We ran MACE-MPA-0 (machine-learned potential) on RbCs₂TeH (P4/mmm) and found that its bulk modulus is 16 GPa.
We ran PBEsol on HfNbN2 (P-6m2) (1 + 1 superlattice) and found that its bulk modulus is 305 GPa.